Simulation summary

Formula, Space group, Case, Theory, Remark, Result
CrRu3(100), "Pmmn, no. 59", 8.4 Å slab, vdW-DF3-opt1, -, work function Φ 5.0 eV
MnCoSe2, "P-4m2, no. 115", "two-dimensional structure, 2 layers thick", rVV10, doubtful, work function Φ 4.4 eV
ScHfIr2(110), "P4/mmm, no. 123", 8.8 Å slab, PBEsol, doubtful, density of states N(E) averaged over approximately E_F ± 0.2 eV 0.602 states/eV per atom
ordered LiMg0.5Cd1.5ScTe4, "C2, no. 5", -, LDA, doubtful: it includes the strain energy of another functional's geometry, LiCd2ScTe4–LiMg2ScTe4 mixing energy (I-42m endmembers as reference) 0.117 meV per atom
Mg8PdAu2(001), "Immm, no. 71", 6.2 Å slab, LDA, doubtful, density of states N(E) averaged over approximately E_F ± 0.2 eV 0.350 states/eV per atom
Mg2Al3B10, P6/mmm, -, MACE-MPA-0 (machine-learned potential), -, compression modulus 225 GPa
K2ScTlI6, R3, "Ba substituting for K (site 1 of 2), 1 in 8", r²SCAN, -, calculated largest energy gap near the Fermi level 2.500 eV; calculated HOMO-LUMO gap 0.000 eV
Pd7Cu3, "C2/m, no. 12", "neutral H at an interstitial site, supercell of 30 atoms, under palladium-rich conditions", PBEsol, -, E_form -0.2 eV
ScCu4P2(11-20), "R-3m, no. 166", 7.8 Å slab, HSEsol, doubtful: it includes the strain energy of another functional's geometry, surface formation energy 1.3 J/m^2
CoPS, Pmn21, "neutral P vacancy, 24-atom cell", PBEsol+DMFT, -, maximum PM-phase persistent d-shell moment 0.250 μ_B; max. d-shell μ_inst 1.349 μ_B
BaCaF2, R-3m, "(10-10) surface, 7.5 Å film", PBEsol, -, work function Φ 2.5 eV
ZnAl2SeTe3, "P1, no. 1", -, HSE06, -, mean atomic volume 29 Å^3/atom
Nb3V2N5, P-6m2, "P substituting for N (next to 3 Nb and 3 V), 1 in 20", HSE06, -, density of states N(E) averaged over approximately E_F ± 0.4 eV 0.078 states/eV per atom
NbMoPt2Al4, "Pmm2, no. 25", "neutral Al-site vacancy (site 4 of 4), 32-atom cell, chemical potentials of the pure elements", r²SCAN, -, E_form 1.9 eV
AgZnInTe3, "Cm, no. 8", -, r²SCAN, -, mean atomic volume 32 Å^3/atom
La3MoO6, R-3, "neutral La vacancy, 40-atom cell, from the pure elements", TM, not the ground state; doubtful: it includes the strain energy of another functional's geometry, E_form 4.5 eV
InGa2As3(110), "C2221, no. 20", 16.5 Å slab, HSE06, -, calculated E_g (direct) 1.556 eV
Hf6InN(11-20), "R-3, no. 148", 8.4 Å slab, PBEsol, -, density of states N(E) averaged over approximately E_F ± 0.2 eV 0.974 states/eV per atom
RbHg2InTe4, "I222, no. 23", "neutral In self-interstitial, 32-atom cell, chemical potentials of the pure elements", LDA, doubtful: it includes the strain energy of another functional's geometry, E_form 0.3 eV
NbVO5, "Pnma, no. 62", "Zr-for-vanadium substitution, 1 of 4 replaced", vdW-DF-C09, doubtful: it includes the strain energy of another functional's geometry, ΔE_sub 0.6 eV
Y6C2NTe3, "C2/m, no. 12", -, PET-OMAD-S (machine-learned potential), -, mean atomic volume 21 Å^3/atom
KTcO3(001), "P21/m, no. 11", 19.6 Å slab, HISS, -, E_vac − E_VBM 5.5 eV
Cu2SiS3, -, "thin (010)-oriented layer, ≈11-Å-thick layer with the outermost S substituted by Se, indices in the ordered crystal's lattice basis", PBEsol, -, EA 4.2 eV
Cd4Hg3S6Se, "R3m, no. 160", "neutral Se-on-S antisite (site 1 of 6), periodic cell with 42 atoms", BEEF-vdW, -, calculated HOMO-LUMO gap 0.000 eV
Pd2NiTe6, "P-31m, no. 162", "neutral Pd-site vacancy, periodic cell with 27 atoms", TM, -, density of states N(E) averaged over approximately E_F ± 0.4 eV 0.522 states/eV per atom
ordered Cs0.5Rb0.5ZnP(11-20), "P-3m1, no. 164", 8.1 Å slab, HLE16, -, E_vac − E_VBM 3.9 eV
Ti5Se4, "I4/m, no. 87", "Gd-for-Ti substitution (12-fold site), 1 of 15 replaced", HSE06, doubtful, ΔE_sub 0.4 eV
La3Pt3Ge, "P-1, no. 2", "neutral La-site vacancy (7-fold site), periodic cell with 28 atoms", mBEEF, -, density of states N(E) averaged over approximately E_F ± 0.4 eV 0.662 states/eV per atom
SnFBr, "P21/m, no. 11", "Cl-for-F substitution, 1 of 12 replaced", r²SCAN, doubtful: it includes the strain energy of another functional's geometry, ΔE_sub 2.2 eV
Sc2LiAgHf2Se8, "Imm2, no. 44", -, BLYP, -, harmonic average of the effective mass of holes over crystal directions 0.403 m_e; ScLiHfSe4–ScAgHfSe4 mixing energy (Imma endmembers as reference) 0.999 meV per atom
La2AsSb, P63/mmc, -, PBEsol, -, heat of formation -1.3 eV per atom
LaAgF4, "P4/mmm, no. 123", -, r²SCAN+D3(BJ), doubtful, harmonic average of the effective mass of holes over crystal directions 6.848 m_e